Calculated properties

When one triplet O2 molecule in GeO₂ (amorphous) (at one cell's bottleneck, in a ring of 11 Ge and 11 O atoms, centred 1.84 Å from the nearest atom of the undisturbed glass, closest contact O to O 2.43 Å, at the transition state) is calculated with r2SCAN+rVV10 (remark: a learned potential made the glass; the search can miss sites where the gas takes an electron or reacts; the barrier is only a lower bound for its path), the net molecular charge (Bader) is -0.06 e, the proportion of the isolated molecule's spin that remains localised on it is 0.98, the intramolecular bond length is 1.231 Å, the largest atomic displacement u_max (glass atoms only) is 0.98 Å and the glass strain energy is 0.69 eV.
We ran r2SCAN+rVV10 on one NO molecule in low-k organosilicate glass (SiCOH) with a 1:1 CH3:Si ratio (Si₂₂C₂₂O₃₃H₆₆ supercell) (at one cell's lowest site, centred 2.16 Å from the nearest atom of the undisturbed glass, closest contact N to H 2.45 Å, at rest) (remark: the glass is a bond-switching model; the search can miss sites where the gas takes an electron or reacts) and found that its net molecular charge (Bader) is -0.02 e, its proportion of the isolated molecule's spin that remains localised on it is 0.97, its intramolecular bond length is 1.165 Å, its largest atomic displacement u_max (glass atoms only) is 0.62 Å and its glass strain energy is 0.04 eV.
We ran r2SCAN+rVV10 on one H2 molecule in Na₂Si₂O₅ (amorphous) (at one cell's lowest site, centred 2.57 Å from the nearest atom of the undisturbed glass, closest contact H to Na 2.51 Å, at rest) (remark: a learned potential made the glass) and found that its net molecular charge (Bader) is -0.01 e, its intramolecular bond length is 0.751 Å, its largest atomic displacement u_max (glass atoms only) is 0.04 Å and its glass strain energy is 0.00 eV.
When one NO molecule in normal-density amorphous SiO₂ generated by bond switching (at one cell's bottleneck, in a ring of 7 Si and 7 O atoms, centred 2.3 Å from the nearest atom of the undisturbed glass, closest contact N to O 2.52 Å, at the transition state) is calculated with r2SCAN+rVV10 (remark: the glass is a bond-switching model; the search can miss sites where the gas takes an electron or reacts), the net molecular charge (Bader) is -0.06 e, the proportion of the isolated molecule's spin that remains localised on it is 0.97, the intramolecular bond length is 1.170 Å, the largest atomic displacement u_max (glass atoms only) is 0.26 Å and the glass strain energy is 0.31 eV.